Mn3VSe8 (space group P-3m1) was studied in vdW-DF-cx (remark: doubtful: it includes the strain energy of another functional's geometry), where its mixing energy relative to MnSe2 and VSe2 in the P-3m1 structure equals 12.87 meV/atom.